DFT results

DFT (r2SCAN) gives ordered Ta0.5Nb0.5GeAs [P4mm] a Fermi-level density of states of 0.29 per eV per atom.
DFT (r2SCAN) gives HfCoNiSn [F-43m] a Fermi-level density of states of 0.40 per eV per atom.
DFT (r2SCAN) gives Nb2AuZn [P21/m] a Fermi-level density of states of 0.82 per eV per atom.
DFT (r2SCAN) gives CoNi3Rh3 [P6_3/m] a Fermi-level density of states of 0.92 per eV per atom.
DFT (r2SCAN) predicts that CrHf3Se6 [R-3] has a Fermi-level density of states of 0.29 per eV per atom.
DFT (r2SCAN) predicts that Zr2NiIr2CuAl2 [P-4m2] has a Fermi-level density of states of 0.33 per eV per atom.
DFT (r2SCAN) predicts that MgRh5Ga4 [P4/mmm] has a Fermi-level density of states of 0.19 per eV per atom.
DFT (r2SCAN) predicts that Sr2MgPt4Ge3 [P-4m2] has a Fermi-level density of states of 0.53 per eV per atom.
DFT (r2SCAN) predicts that Sc3Cu2Ge4 [C2/m] has a Fermi-level density of states of 0.28 per eV per atom.
DFT (r2SCAN) predicts that MoCrCo2 [P4/mmm] has a Fermi-level density of states of 0.64 per eV per atom.
DFT (r2SCAN) predicts that Zr5C3N2 [R-3m] has a Fermi-level density of states of 0.21 per eV per atom.
DFT (r2SCAN) predicts that Tb2Pd2In [P4/mbm] has a Fermi-level density of states of 0.50 per eV per atom.